* ordered Hf0.75Ti0.25Se2 (P2/m, #10), substitutional arsenic impurity at the selenium site (site 3 of 4), 1 of 16 replaced: optB88-vdW substitution energy E_sub 1.9 eV
* InScYN3 (P3m1, #156), substitutional strontium impurity at the yttrium site, 1 of 4 replaced: PET-OMAD-S (machine-learned potential) substitution energy E_sub 3.3 eV
* RbZn4As3 (P4/mmm), Cs substituting for Rb, 1 in 4: PBEsol+D3 (remark: doubtful: it includes the strain energy of another functional's geometry) substitution energy E_sub -0.2 eV
* MoVN2 (P-3m1, #164), substitutional titanium impurity at the molybdenum site (site 2 of 2), 1 of 8 replaced: AM05 (remark: doubtful: it includes the strain energy of another functional's geometry) substitution energy E_sub -2.2 eV
* In4GaAs5 (Cm), Sn substituting for In (site 4 of 4), 1 in 12: GGA-PBEsol (remark: doubtful) substitution energy E_sub 0.7 eV
* ordered Sn0.2Si0.3Ge0.5 (I-4m2, #119), substitutional boron impurity at the silicon site (site 2 of 2), 1 of 9 replaced: DFT-LDA (remark: doubtful: it includes the strain energy of another functional's geometry) substitution energy E_sub 1.0 eV
* TiSi2 (C2/c), In substituting for Si (12-fold site), 1 in 20: GGA-PBEsol substitution energy E_sub 1.6 eV
* ordered ZnSe0.4Te0.6 (Cm, #8), substitutional gallium impurity at the zinc site (site 1 of 5), 1 of 15 replaced: GGA-PBE substitution energy E_sub 1.0 eV
* Mo3CP2 (R32, #155), substitutional boron impurity at the carbon site, 1 of 4 replaced: GGA-PBE (remark: doubtful: it includes the strain energy of another functional's geometry) substitution energy E_sub -1.0 eV
* ordered TiSi0.875Ge0.125 (P2/m, #10), substitutional gallium impurity at the silicon site (site 5 of 5), 1 of 14 replaced: GGA-PBEsol substitution energy E_sub 0.2 eV
* ordered Hf0.75Ti0.25N (Pm-3m, #221), substitutional oxygen impurity at the nitrogen site (next to 4 Hf and 2 Ti), 1 of 16 replaced: GGA-PBE substitution energy E_sub -1.4 eV
* ZrHf5 (P-6m2, #187), substitutional tungsten impurity at the hafnium site (site 2 of 3), 1 of 20 replaced: r²SCAN (remark: doubtful: it includes the strain energy of another functional's geometry) substitution energy E_sub 1.5 eV
* CdHg4Te5 (Cm), S substituting for Te (site 4 of 5), 1 in 15: GGA-PBEsol substitution energy E_sub 0.1 eV
* SrPbTi2O6 (I4mm), Nb substituting for Ti, 1 in 6: PET-MAD-S 1.6 (machine-learned potential) substitution energy E_sub 1.5 eV
* ZrHf2S3Se3 (P3m1, #156), substitutional antimony impurity at the sulfur site (site 3 of 3), 1 of 12 replaced: PBE+D3(BJ) substitution energy E_sub 3.2 eV
* ordered Ta0.25Nb0.75As0.25P0.75 (Cm, #8), substitutional oxygen impurity at the phosphorus site (site 3 of 3), 1 of 9 replaced: r²SCAN substitution energy E_sub -0.3 eV
* GaAuMg (P31m, #157), substitutional silver impurity at the gold site (next to 6 Ga and 3 Mg), 1 of 9 replaced: GGA-PBEsol substitution energy E_sub 0.8 eV
* PtSnS2Se2 (Pm, #6), substitutional gallium impurity at the tin site, 1 of 4 replaced: optB88-vdW (remark: doubtful: it includes the strain energy of another functional's geometry) substitution energy E_sub 0.2 eV
* BiAl3AsSb (P3m1, #156), substitutional gallium impurity at the aluminum site (next to 1 As and 3 Sb), 1 of 12 replaced: MACE-MPA-0 (machine-learned potential) substitution energy E_sub 0.0 eV
* SnSSe (P3m1, #156), substitutional phosphorus impurity at the selenium site (site 2 of 3), 1 of 12 replaced: PBEsol+D3(BJ) (remark: doubtful: it includes the strain energy of another functional's geometry) substitution energy E_sub 1.8 eV
* Y2Al3SnSi (Cm), Sb substituting for Sn, 1 in 4: GGA-PBE (remark: doubtful: it includes the strain energy of another functional's geometry) substitution energy E_sub -0.3 eV
* ZnAl2 (P-3m1), Si substituting for Al (next to 12 Al), 1 in 16: PBE+D3 (remark: doubtful: it includes the strain energy of another functional's geometry) substitution energy E_sub 0.3 eV
* Al2Ru3Y (P6/mmm, #191), substitutional antimony impurity at the aluminum site, 1 of 12 replaced: MACE-MPA-0 (machine-learned potential) substitution energy E_sub 0.7 eV
* Mo4S3Se5 (P3m1), Sb substituting for S (site 3 of 3), 1 in 9: PET-MAD-S 1.6+D3(BJ) (machine-learned potential) substitution energy E_sub 1.9 eV